## Cu₂ZrTe₃ (C2/m), neutral V_Te defect, 4i, frac. coords. 0.42 0 0.64, μ_Te at the Te-rich limit
r2SCAN+rVV10 results
formation energy of the unrelaxed defect: 4.06 eV
net moment change: 0.0 μ_B

## Th3P4-type Nd₃S₄, (110) face, a half layer of Nd termination above S
DFT-r2SCAN results
average surface energy: 0.83 J/m2
mean direction-averaged surface stress (tensile positive): -0.2 N/m

## Mo6SbS8 (R-3)
DFT-r2SCAN results
DOS at EF with SOC: 0.45 per eV per atom

## Ba3S4I2 (C2/c), Ba vacancy, site 4e at 0 0.18 0.25
r2SCAN+rVV10 with HSE06 band edges results
remark: further charges may be stable
no. of unpaired e⁻ (charge +1): 3
no. of unpaired e⁻ (charge 0): 2
no. of unpaired e⁻ (charge -1): 1
no. of unpaired e⁻ (charge -2): 0.00

## defect chalcopyrite zinc selenogallate, (100) face, a half layer of Se termination above ZnGa₂, from the bulk band edges
DFT-r2SCAN results
ionization potential: 6.7 eV

## Rb3Ta(O2)4 (I-42m), (001) surface, ending in half a plane of Rb over 2 O, from the bulk band edges
DFT-r2SCAN results
ionization potential: 4.6 eV

## LiTiF₅ (C2/c), V_F defect, on the 8f position with (x, y, z) = (0.03, 0.26, 0.46)
DD-RSH-CAM results
remark: further charges may be stable
(0/+1) charge transition level above the VBM: 6.90 eV
(0/+1) charge transition level below the CBM: 3.90 eV

## Rh₃Te₄ (C2/m), (100) face, a half layer of Rh termination above Te
DFT-r2SCAN results
surface energy: 0.6 J/m2